Calculated properties

At the r2SCAN+rVV10 level, Cs2Mg3I8 (C2/m) shows a nearest neighbours (Mg–I) of 2.89 Å and a nearest neighbours (Cs–I) of 3.73 Å.
At the r2SCAN+rVV10 level, ZnRhBa3 (Pmmn, #59) shows a nearest neighbours (Rh–Zn) of 2.48 Å and a nearest neighbours (Ba–Rh) of 3.13 Å.
At the r2SCAN+rVV10 level, V2PtTe6 (C2/m, #12) shows a nearest neighbours (Pt–Te) of 2.60 Å and a nearest neighbours (V–Te) of 2.72 Å.
At the r2SCAN+rVV10 level, NaPbCl3 (Cmcm) shows a nearest neighbours (Na–Cl) of 2.80 Å and a nearest neighbours (Pb–Cl) of 2.88 Å.
According to r2SCAN, FeNiSi (P63/mmc) has a nearest neighbours (Ni–Si) of 2.28 Å and a nearest neighbours (Fe–Fe) of 2.48 Å.
At the r2SCAN level, Cu4La3P4F2 (I4/mmm, #139) shows a nearest neighbours (Cu–P) of 2.34 Å, a nearest neighbours (La–F) of 2.56 Å and a nearest neighbours (La–P) of 3.03 Å.
At the r2SCAN+U level, Al2MnCa2Si3O13 (P2_1/m, #11) shows a nearest neighbours (Si–O) of 1.57 Å, a nearest neighbours (Al–O) of 1.70 Å, a nearest neighbours (Mn–O) of 1.87 Å and a nearest neighbours (Ca–O) of 2.25 Å.
According to r2SCAN, YNiGa (Pnma) has a nearest neighbours (Ni–Ga) of 2.48 Å and a nearest neighbours (Y–Ni) of 2.85 Å.
According to r2SCAN, VZr5Sb2 (I4/mcm, #140) has a nearest neighbours (V–V) of 2.79 Å, a nearest neighbours (Zr–Zr) of 2.79 Å, a nearest neighbours (Zr–V) of 2.83 Å and a nearest neighbours (Zr–Sb) of 2.92 Å.
According to r2SCAN, BiSnSc4N (Cmcm, #63) has a nearest neighbours (Sc–N) of 2.19 Å, a nearest neighbours (Sc–Sn) of 3.02 Å and a nearest neighbours (Sc–Bi) of 3.03 Å.
At the r2SCAN level, Zn5ZrY4 (P4/mmm, #123) shows a nearest neighbours (Zr–Zn) of 2.91 Å and a nearest neighbours (Y–Zn) of 3.08 Å.
At the r2SCAN+rVV10 level, C8H10N4O4S (P-1, #2) shows a nearest neighbours (H–O) of 0.97 Å, a nearest neighbours (H–N) of 1.01 Å, a nearest neighbours (C–H) of 1.08 Å, a nearest neighbours (C–O) of 1.23 Å, a nearest neighbours (O–N) of 1.23 Å and a nearest neighbours (C–N) of 1.32 Å.
According to r2SCAN, CuPd14Rh (Amm2, #38) has a nearest neighbours (Pd–Cu) of 2.71 Å, a nearest neighbours (Rh–Pd) of 2.71 Å and a nearest neighbours (Pd–Pd) of 2.72 Å.
At the r2SCAN+rVV10 level, Cs2TiBr4Cl2 (C2/m) shows a nearest neighbours (Ti–Cl) of 2.34 Å, a nearest neighbours (Ti–Br) of 2.52 Å and a nearest neighbours (Cs–Br) of 3.64 Å.
At the r2SCAN+U+rVV10 level, MnK2CsCl8 (P2/m, #10) shows a nearest neighbours (Mn–Cl) of 2.29 Å, a nearest neighbours (Cl–Cl) of 2.75 Å, a nearest neighbours (K–Cl) of 3.05 Å and a nearest neighbours (Cs–Cl) of 3.60 Å.
According to r2SCAN, SnAgYS3 (Pnma, #62) has a nearest neighbours (Ag–S) of 2.53 Å, a nearest neighbours (Sn–S) of 2.61 Å and a nearest neighbours (Y–S) of 2.74 Å.
According to r2SCAN, NiFe4Ta (F-43m, #216) has a nearest neighbours (Fe–Fe) of 2.36 Å, a nearest neighbours (Ta–Fe) of 2.77 Å and a nearest neighbours (Fe–Ni) of 2.78 Å.
According to r2SCAN, Zn2Au2PdLa (Cmmm, #65) has a nearest neighbours (Zn–Zn) of 2.68 Å, a nearest neighbours (Au–Zn) of 2.69 Å, a nearest neighbours (Pd–Zn) of 2.77 Å and a nearest neighbours (La–Au) of 3.14 Å.
According to r2SCAN+U+rVV10, Tl2NiI2Cl2 (Fmmm) has a nearest neighbours (Ni–Cl) of 2.29 Å, a nearest neighbours (Ni–I) of 2.70 Å and a nearest neighbours (Tl–Cl) of 3.24 Å.
At the r2SCAN+rVV10 level, ThCdRb2S4 (P2/m, #10) shows a nearest neighbours (Cd–S) of 2.77 Å, a nearest neighbours (Th–S) of 2.78 Å and a nearest neighbours (Rb–S) of 3.25 Å.
At the r2SCAN+rVV10 level, CuH10C10P2O2I (C2, #5) shows a nearest neighbours (H–O) of 0.98 Å, a nearest neighbours (H–C) of 1.08 Å, a nearest neighbours (C–O) of 1.36 Å, a nearest neighbours (C–P) of 1.72 Å, a nearest neighbours (Cu–P) of 2.18 Å and a nearest neighbours (Cu–I) of 2.65 Å.
According to r2SCAN+rVV10, Ba3Te2S (Immm) has a nearest neighbours (Ba–S) of 3.24 Å and a nearest neighbours (Ba–Te) of 3.44 Å.
According to r2SCAN, Pt2Mg3La (Immm, #71) has a nearest neighbours (Mg–Pt) of 2.68 Å and a nearest neighbours (La–Pt) of 3.10 Å.
According to r2SCAN, Ru2O3F3 (R-3, #148) has a nearest neighbours (Ru–O) of 1.82 Å and a nearest neighbours (Ru–F) of 2.03 Å.
According to r2SCAN+rVV10, PtTiS4 (P2/m) has a nearest neighbours (Pt–S) of 2.39 Å and a nearest neighbours (Ti–S) of 2.43 Å.
At the r2SCAN level, Zn10Pd2La (Fmmm, #69) shows a nearest neighbours (Zn–Zn) of 2.59 Å, a nearest neighbours (Pd–Zn) of 2.60 Å and a nearest neighbours (La–Zn) of 3.15 Å.
At the r2SCAN level, Fr3AuSi4 (Pmmn) shows a nearest neighbours (Si–Si) of 2.40 Å, a nearest neighbours (Au–Si) of 2.53 Å and a nearest neighbours (Fr–Au) of 3.71 Å.
According to r2SCAN, Sc12ZrIn3 (P4/mmm) has a nearest neighbours (Sc–Sc) of 3.16 Å, a nearest neighbours (Sc–In) of 3.20 Å and a nearest neighbours (Sc–Zr) of 3.21 Å.
According to r2SCAN, BiAl2Ga4 (C2/m, #12) has a nearest neighbours (Al–Al) of 2.65 Å, a nearest neighbours (Ga–Ga) of 2.68 Å and a nearest neighbours (Ga–Bi) of 3.15 Å.
At the r2SCAN level, Pt4MgSr2Sb3 (P-4m2, #115) shows a nearest neighbours (Pt–Sb) of 2.62 Å, a nearest neighbours (Mg–Pt) of 2.67 Å and a nearest neighbours (Sr–Pt) of 3.47 Å.
At the r2SCAN level, InPbKF6 (Imma, #74) shows a nearest neighbours (In–F) of 2.05 Å, a nearest neighbours (Pb–F) of 2.40 Å and a nearest neighbours (K–F) of 2.92 Å.
According to r2SCAN, FeCrAs4 (P2/m, #10) has a nearest neighbours (Fe–As) of 2.39 Å and a nearest neighbours (Cr–As) of 2.49 Å.